Calculated properties

We ran a mean-field microkinetic model on RPBE//rev-vdW-DF2 (worse than guessing on published processes) on thermal ALD, film: RuAl, starting surface: RuAl(110), mixed Al/Ru termination, pulse sequence: RuO4, AlH(CH3)2 (doses: 10 Pa for 2 s then 100 Pa for 10 s, with 5 s purges) (remark: this model missed its lab check; saturation is unsure, as dense layers rebuild the surface; no growth of RuAl, with solid Al2O3 favoured; that may be false, as this functional puts deposition too far uphill) and found that its net Al loading per cycle at T = 100 °C is 0.00 atoms/nm², its net Ru loading per cycle at T = 100 °C is 0.00 atoms/nm², its net Al loading per cycle at T = 200 °C is 0.00 atoms/nm², its net Ru loading per cycle at T = 200 °C is 0.00 atoms/nm², its net Al loading per cycle at T = 300 °C is 0.024 atoms/nm² and its net Ru loading per cycle at T = 300 °C is 0.00 atoms/nm².